Compound	Space group	Method	Remark	Highest Γ-point phonon frequency [cm^-1]
Sc₂PbTiO₆	R3	vdW-DF3-opt1	without LO-TO splitting	680
Pb₃Sn₂SeTe₄	R3̄m	HSE06	without LO-TO splitting	138